[r²SCAN] AuCoS2 [P2/c]: NN Co–S separation = 2.22 Å, NN Au–S separation = 2.35 Å
[r²SCAN] In3O4F [Cc]: NN In–O separation = 2.04 Å, NN In–F separation = 2.16 Å